a mean-field microkinetic model on RPBE//rev-vdW-DF2 (worse than guessing on published processes) run on thermal ALD of Ru on the Ru(0001) surface from bis(cyclopentadienyl)ruthenium and (CH3)3CNH2, doses: 10 Pa for 2 s then 100 Pa for 10 s, with 5 s purges (remark: this model missed its lab check; the model has no sink for the precursor's carbon, so any that stays limits growth; no growth of Ru, with solid C favoured; that may be false, as this functional puts deposition too far uphill) finished: net Ru gain per ALD cycle at a substrate temperature of 300 °C = 0.00 atoms/nm², net Ru gain per ALD cycle at a substrate temperature of 400 °C = 0.00 atoms/nm²
HSE run on Se-substitutional Te in freestanding ML 1T-SnSe2 (remark: not checked against measurements) finished: E_form of the neutral defect relative to elemental solid Te and solid Se = 0.52 eV
r²SCAN run on P21/c monoclinic phase of HfO2 with Mg dopants at 3.12% of cation sites and charge-neutralizing O vacancies at 1.56% of sites, zero stress, one Hf31MgO63 special quasirandom structure (SQS) (remark: not checked against measurements) finished: mean optical dielectric constant = 4.48
r2SCAN-D4//ωB97X-D3(BJ) run on the gas-phase insertion SiH(CH3)3 + SiH2 → CH3SiH2SiH(CH3)CH3 finished: ΔH of reaction at 298 K = -240.0 kJ/mol
HSE06 ΔSCF on r2SCAN+rVV10 geometries run on α-cristobalite SiO2 (101) with silanol number αOH = 4.9 nm⁻² (single silanols), N atom (in C8H19MoN2O; bonded to C and Mo) of the adsorbed product of the step O-Mo(NtBu)2(NMe2)* + H2O → O-Mo(NtBu)2(OH)* + HNMe2 (earlier: Mo(NtBu)2(NMe2)2 binds at O-H and loses NMe2 as HNMe2), areal coverage of 0.61 per square nanometer (remark: not checked against measurements; the product may have lower forms) finished: core-level N 1s binding-energy shift (relative to N bonded to C and Mo in gaseous Mo(NtBu)2(NMe2)2) = 1.44 eV
r2SCAN+rVV10 run on wurtzite Al0.67Sc0.33N with 4.17% Zn and 4.17% Ti on the cation sublattice, zero stress, one Al28Sc16Ti2Zn2N48 special quasirandom structure (SQS) finished: average effective coordination number of Al = 4.0, average bond distance of Al to its bonded neighbors = 1.906 Å, average effective coordination number of Sc = 4.0, average bond distance of Sc to its bonded neighbors = 2.075 Å, average effective coordination number of Ti = 3.9, average bond distance of Ti to its bonded neighbors = 1.935 Å
RPBE-D3//r2SCAN+rVV10 run on β-phase Si3N4(0001) with 6.0 NH2 and 6.0 NH per square nanometre and ZrCl4 adsorbed on it, molecular adsorbate, areal density 0.67 nm⁻² (remark: not checked against measurements) finished: Ead (negative values indicate attraction to the surface) = -1.23 eV
ωB97M-V/SMD//B3LYP-D4 run on aqueous cleavage of the Si-O bond of Si(CH3)3-OSiH3 (a cluster model of a low-k organosilicate) by water (helped by F⁻), with 3 extra water molecules treated explicitly, 1 mol L⁻¹ etchant, direct pathway involving no adduct (remark: this method missed its lab check; the change with temperature is unreliable) finished: Gibbs energy of activation at 80 °C taken as the largest increase from the reactants or any preceding minimum = 125.2 kJ/mol, lg(k/s⁻¹) per bond from Eyring theory at 80 °C and c(etchant) = 1 mol/L = -5.7
HSE06 on r2SCAN geometries run on amorphous In-Zn oxide (In:Zn = 1:2), O atom (bonded to 2 In and 2 Zn; 3.60 Å from the defect) at an O vacancy (charge 0; the missing O was bonded to 2 In and 2 Zn; nearest metals Zn at 1.7 Å, In at 1.8 Å, In at 2.1 Å, Zn at 2.9 Å and Zn at 3.5 Å) (remark: such values missed their lab check; a learned potential made the glass; it may ionize in a larger cell) finished: ¹⁷O NMR quadrupolar coupling parameter C_Q = 2.67 MHz
optB88-vdW//rev-vdW-DF2 run on the reaction cyclo[CCCH2CH2CCHCH2CH]* → cyclo[CCCH2CH2CCCH2CH]* + H* on Ir(111) (remark: the same calculation in rev-vdW-DF2 missed its lab check) finished: forward activation barrier from the adsorbed reactant = 0.77 eV
ωB97X-D3(BJ) run on gaseous PHCl⁻, singlet, anion of: chlorohydridophosphorus finished: P–H distance = 1.426 Å, P–Cl distance = 2.179 Å, Cl-P-H bond angle = 93 deg
HSE06 on r2SCAN geometries run on amorphous In-Ga-Zn oxide (In:Ga:Zn = 2:1:2), H atom (of a hydroxyl; nearest O at 0.967 and 2.35 Å; its O has Zn at 2.08 Å (which has 5 O), In at 2.29 Å (4 O)) at interstitial H (charge -1; as a hydroxyl; nearest metals Zn at 2.5 Å, In at 2.7 Å, Ga at 2.7 Å, Ga at 2.9 Å and Ga at 3.0 Å) (remark: such values missed their lab check, which had only other elements; a learned potential made the glass; it may ionize in a larger cell; metals trap two of the electrons, and in HSE06 such forms are almost never as stable as charge +1; includes a lasting rearrangement of the glass) finished: ²H quadrupolar coupling constant (C_Q) = 0.304 MHz, asymmetry ηQ of the quadrupole coupling tensor = 0.02